Simulation summary

Fe2Al (space group C2/m), (131) surface plane by r2SCAN → E_vac − EF 4.67 eV
ZrTi3As2 (space group I4mm), (110) surface plane by r2SCAN → E_surf 1.75 J/m²